r2SCAN with HSE06's shift predicts that amorphous Ge31Te19Se50 (remark: a learned potential made the glass) has a refractive index at 1550 nm of 2.848.

r2SCAN with HSE06's shift predicts that amorphous Ge13Sb25Te42Se20 (remark: a learned potential made the glass; this method failed a lab check: Tauc gap, between like materials) has a calculated Tauc gap of 0.900 eV.